Calculated properties

Bi4O4Cl3Br (Amm2), neutral Bi interstitial, 24-atom cell by DFT (PBE) -> total magnetization of the cell 1 μB, maximum site-projected spin moment 0.229 μB